First-principles data

According to DFT (r2SCAN), theta-phase CuAl2, (112)[1-10] symmetric tilt GB, Al on Cu site (substitutional at Cu, d = 0.2 Å from the GB plane, antisite coverage 1 per 0.83 nm²) (remark: not checked against measurements; the antisite atom relaxes over 1 Å off that site) has a segregation energy E_seg (zero: solute substituting in bulk CuAl2, negative: bound) of 0.20 eV.